| Compound | Symmetry | System | Theory | Remark | Result |
|---|---|---|---|---|---|
| BN adsorbed on Al-terminated RuAl(100) | - | - | rev-vdW-DF2 | - | nearest-neighbour B_ads–Al_surf distance 2.10 Å; nearest-neighbour B_ads–Ru_surf distance 2.46 Å; nearest-neighbour N_ads–Al_surf distance 1.93 Å; B–N bond distance in the adsorbate 1.35 Å |
| SiBr₄ adsorbed on the hydroxylated monoclinic HfO₂ (-111) surface (2.3 terminal OH/nm² and 2.3 bridging OH/nm²) | - | coverage 0.76 per nm², reacted: split into SiBr3 (on Hf and O) and Br (on Hf), 1 Br-Si bond opened | rev-vdW-DF2//r2SCAN+rVV10 | not checked against measurements; other products may be lower | reactive adsorption energy E_ads vs. gas-phase adsorbate (more negative = stronger binding) -2.29 eV |
| amorphous InGaZnO4 (cooled at 270 K/ps) | - | O atom (bonded to 1 In and 2 Ga; 3.41 Å from the defect) at an O vacancy holding one H (charge +1; as H on metal; the missing O was bonded to 1 In, 1 Ga and 2 Zn; nearest metals Ga at 1.9 Å, Zn at 2.0 Å, In at 2.1 Å, Zn at 2.6 Å and Ga at 3.5 Å) | LAK on r2SCAN geometries | such values missed their lab check; a learned potential made the glass | ¹⁷O quadrupolar coupling constant C_Q 4.81 MHz |
| reaction MoO(Cp)* → Mo(Cp)* + O* on Mo(321) | - | - | rev-vdW-DF2 | this method puts whole depositions too far uphill | ΔEr (each adsorbed species calculated separately) -0.03 eV |
| one Cr atom on free-standing monolayer 1H-WSe2 with two Se vacancies, one in each face and as close as they can be | - | - | HSE06+rVV10 on r2SCAN+rVV10 geometries | the same calculation in r2SCAN+rVV10 missed its lab check; the top is a crossing of two electronic states | transition-state energy for penetration relative to the free atom 0.80 eV; energy relative to an adatom on the pristine sheet at the transition state for passing through 1.55 eV |
| bare Si(100), with buckled dimers (p(2×2)) | - | surface Si atom (bonded to 3 Si, and to Cl of the adsorbate; 0.4 Å below the adsorbate-free surface's top heavy atom; one of 2 alike) beside intact adsorbed AlMeCl2, coverage 0.85 per nm² | r2SCAN ΔSCF on r2SCAN+rVV10 geometries | its lab check passed, but had no case like this; at best metastable, as a reacted form is lower | binding energy Eb of the silicon 2p3/2 level with respect to the vacuum level of the surface without adsorbates (calibrated to one measured line) 105.10 eV; XPS chemical shift of Si 2p3/2 from the substrate component 0.85 eV; initial-state component of the Si 2p3/2 binding energy shift with respect to the substrate line 0.84 eV; relaxation contribution to the Si 2p3/2 chemical shift with respect to the substrate peak 0.01 eV |
| amorphous SiO2 with 4.1 OH per nm² | - | etch step (*O)3Si(OH) + HF(g) + H2O(g) → (*O)3SiF + H2O(g) + H2O(g) (HF replacing OH, with H2O as the proton's relay), at a site where one Si atom starts bonded to O at 1.60, O at 1.63, O at 1.64, O at 1.64 Å, 1.45 nm² cell | r2SCAN+rVV10 | one patch of a glass that a learned potential made; one site of one small amorphous model; the surface is metastable, as it has a lower form | new Si–F bond length in the product 1.58 Å |
| benzene adsorbed on β-Si3N4(0001) with 6.0 NH2 and 6.0 NH per nm² | - | associative (non-dissociative) adsorption at 0.67 nm⁻² | r2SCAN+rVV10 | - | net Bader charge of the adsorbate 0.00 e; adsorption-induced vacuum level shift 0.07 eV |
| O diffusing outward at the Si-terminated (111) surface of TiSi₂ in the C54 structure | - | axes a < b < c, the most weakly bound atom of an adsorbed layer of 10.3 O atoms/nm² (7 per cell), with the others left on the surface, from its most stable site up to 2.15 Å deep to that on the surface | rev-vdW-DF2 + harmonic transition-state theory | not checked against measurements; the clean surface is partly reconstructed; metastable, as a structure with another adatom moved lies lower | decimal logarithm of the rate constant k in reciprocal seconds at 200 °C -10.2; decimal logarithm of the rate constant k in reciprocal seconds at 300 °C -6.2; decimal logarithm of the rate constant k in reciprocal seconds at 400 °C -3.4 |
| amorphous In-Ga-O with In:Ga = 1:1 | - | O atom (bonded to 4 In; 2.84 Å from the defect) at interstitial H (charge -1; as H on metal; nearest metals In at 1.9 Å, In at 2.3 Å, In at 2.7 Å, In at 3.2 Å and Ga at 3.4 Å) | LAK on r2SCAN geometries | such values missed their lab check; a learned potential made the glass; usually not the lowest form at this charge | ¹⁷O quadrupolar coupling constant C_Q -1.44 MHz |
| fragmentation of gaseous AlH₂(SH)⁺ to AlH(SH)⁺ and a neutral H atom | - | - | ωB97M-V//ωB97X-D3(BJ) | not checked against measurements | ΔE_diss(0 K) 0.92 eV |
| one Bi adatom on free-standing monolayer h-BN with a four-atom hole (one N and its three neighbours) whose 6 rim atoms each carry one H | - | - | r2SCAN+rVV10 | not checked against measurements; assumes that the spin changes freely | Eb for penetration through the sheet, from the landing site 2.73 eV |
| 4H-CSi | - | vacancy–O defect pair (V_Si–O_C), C_h–Si_k site pair, total magnetization 1 μ_B (q = +1) and 2 μ_B (q = 0) | HSE06 hybrid DFT | may be a broken-symmetry spin state | E(+1/0) - E_VBM 1.03 eV; E_CBM - E(+1/0) 2.11 eV |
| reaction Rh(EtCp)(CO)* → Rh(EtCp)* + CO* on Rh(111) | - | - | rev-vdW-DF2 | this method puts whole depositions too far uphill | ΔEr (each adsorbed species calculated separately) -0.06 eV |
| slab model of the orthorhombic Pca21 ZrO₂ (010) surface (free-standing, 8 cation layers) | - | polar axis ∥ c, adsorbate-free | HSE06 on r2SCAN+rVV10 geometries | not checked against measurements; the k-mesh can miss a band edge | E_vac − E_CBM(bulk) averaged over both faces 2.84 eV |
| otherwise hydrogen-terminated silicon (001)-(2×1) with one phosphorus atom just below the adsorption site | - | reaction Cl* + H* → HCl(g) (recombinative desorption) at neighbouring atoms of two dimers in one row (Si-Cl and Si-H), surface cell area 2.36 nm² | RPBE//r2SCAN+rVV10 | r2SCAN+rVV10 missed its lab check on barriers | Ea 1.69 eV; reverse activation barrier measured from the adsorbed final state -0.05 eV; max(Ej − Ei) over all states i and later states j of the reaction path, including the desorbed state 1.75 eV |
| gas-phase ligand exchange Rh(C2H4)2(acac) + AlH3 → RhH(C2H4)2 + AlH2(acac) | - | acac: acetylacetonate | ωB97M-V//ωB97X-D3(BJ) | not checked against measurements | enthalpy of the singlet transition state for step 2 of 2 relative to the separated reactants at 298 K -154.9 kJ mol⁻¹ |
| bcc Na | - | DFT-r2SCAN optimised crystal structure | HSE06 hybrid DFT | - | ρ₀λ product (constant mean free path approximation) 14.3 ×10⁻¹⁶ Ω m² |
| unsupported 5-cation-layer Hf₀.₅Zr₀.₅O₂ (101) slab cleaved from the tetragonal P42/nmc phase | - | hkl relative to a 3.6 Å × 3.6 Å × 5.2 Å cell, alternating Hf and Zr cation planes, each surface covered with 1 HF per 45 Å² cell | r2SCAN+rVV10 | not checked against measurements; sensitive to the arrangement of H | ⟨d(OH–cation)⟩ for OH shared by 2 cations (lower-vacuum-level surface) 2.25 Å; mean Bader charge on OH coordinated to 2 cations on the lower-vacuum-level side -0.70 e |
| gas-phase dissociation SiI(OMe) → SiI + OCH3 | - | - | PBE0-D3(BJ)//ωB97X-D3(BJ) | not checked against measurements | energy required to break the bond at T = 0 K 4.43 eV |
| bare Ge(100), with buckled dimers (p(2×2)) | - | etch step (*Ge)2(*GeF)GeF → the surface without it + GeF2(g) (GeF2 leaving, with its neighbour's F; once the site has reacted with 1 F2), 1.28 nm² cell | HSE06-D3(BJ)//r2SCAN+rVV10 | r2SCAN+rVV10 missed its lab check on barriers; a lower path may exist; for the first to leave a perfect terrace; it's only for a move to another site; the saddle may be that of another motion | largest cumulative energy rise from any state to a later one on the reaction and desorption pathway 3.44 eV |
| clean (10-10) surface of AlN following HCl adsorption to a coverage of 6.5 molecules/nm² | - | removal of one surface atom as AlCl3(g), surface unit cell of 0.93 nm² | rev-vdW-DF2//r2SCAN+rVV10 | not checked against measurements; an upper bound | E_rem, lowest value among the sites found, any ligands sourced from the surface 5.99 eV |
| elementary step cyclo[C(CHCH)CCCHCH]* + O* -> cyclo[C(CHC)CCCHCH]* + OH* on the Ru(10-15) surface | - | - | RPBE//rev-vdW-DF2 | - | barrier height from the separately adsorbed reactants 1.44 eV |
| single Ru atom adsorbed on Zn(0001) | - | - | r2SCAN+rVV10 | this method missed its lab check on metal adatoms; the adatom is partly embedded, or the surface buckles under it | atomic adsorption energy with respect to the isolated atom (negative means binding) -3.793 eV |
| H₂O adsorbed on single-layer WSe₂ without a substrate | - | associative (non-dissociative) adsorption at 0.66 nm⁻² | RPA@PBEsol//r2SCAN+rVV10 | not checked against measurements | Ead (negative values indicate attraction to the surface) -0.07 eV |
| aqueous-phase [TiCl(OH)(H₂O)₄]2+ | - | six-coordinate octahedral, total spin 0 | ωB97M-V/SMD//B3LYP-D4 with no outer waters | - | HOMO energy -11.451 eV; lowest virtual orbital energy εL (possibly a diffuse state) -1.415 eV; continuum solvation free energy ΔG_solv -987.7 kJ mol⁻¹; dipole moment relative to the centre of mass 15.44 D |
| alpha-AlF₃ (01-12), 5-fold coordinated site | - | top Al atom (originally bonded to 5 F) carrying 1 N2H4, surface unit cell of 1.92 nm² | r2SCAN+rVV10 | - | Bader charge on Al 2.64 e; summed ligand Bader charge 0.06 e; Al atom outward displacement 0.20 Å; shortest bond length between the Al atom and the surface 1.79 Å; Nb(Al–surface), remaining 5 |
| aqueous cleavage of the Sn-O bond of Sn(OH)3-OSn(OH)2CH3 (a cluster model of a tin-oxo resist) by H2O2 (keeping its O-O bond) | - | 3 extra explicit H2O, [etchant] = 1 M, incoming ligand coordinates to the metal first | r2SCAN-D4/SMD//B3LYP-D4 | this method missed its lab check; in ωB97M-V/SMD it lies below a neighboring minimum, so is no barrier from that side; includes the metal's uptake of water; the metal may hold too few waters; forms with a further bridge, which can be much lower, were left out | G_rel of the 3rd TS (Sn-O bond-breaking step, T = 25 °C, zero at isolated reactants) -21.2 kJ mol⁻¹ |
| Al-substituted rutile TiO₂ (16-f.u. supercell, 2 Al_Ti, 1 oxygen vacancy) | - | most stable candidate in the search, -1% biaxially strained (101) layer with P1 symmetry, rutile prototype axes | r2SCAN+rVV10 | not checked against measurements; the rutile cell can't hold a distortion that may lower it; for one orientation of the dopants | a-axis lattice constant 4.544 Å; lattice parameter b 4.523 Å; cell parameter along the c axis 2.948 Å; cell volume divided by the number of formula units 30.29 Å³; maximum lattice angle deviation from 90° 1.1 ° |
| amorphous Al₂O₃ with a surface OH density of 7.2 nm⁻² | - | surface O atom (bonded to 3 Al; accepting an H bond from O; 2.9 Å below the adsorbate-free surface's top heavy atom) beside intact adsorbed BCl3, surface coverage 0.90 nm⁻² | HSE06 ΔSCF on r2SCAN+rVV10 geometries | its lab check passed, but had no case like this; one small patch, and a learned potential made the glass; the surface is metastable, as it has a lower form; a bond of the surface opens | binding energy Eb of the oxygen 1s level with respect to the vacuum level of the surface without adsorbates (calibrated to one measured line) 535.86 eV; XPS chemical shift of O 1s from the substrate component -0.13 eV |
| LiO₃Ta | #161 | structure type LiNbO₃, compressive load ∥ [0001], other σij = 0 | r2SCAN meta-GGA | - | (V − V0)/V0 at 12% strain in compression -4.9 % |
| antipolar orthorhombic (Pbca) Hf0.5Zr0.5O2 with Ge on 6.25% of the cation sites | - | clamped to the polar phase's (111) plane at 0% biaxial strain, in its own lowest orientation, one quasi-random Hf15Zr15Ge2O64 cell | r2SCAN+rVV10 | not checked against measurements | total energy difference with respect to the Pca2_1 ferroelectric film 13.4 meV per formula unit |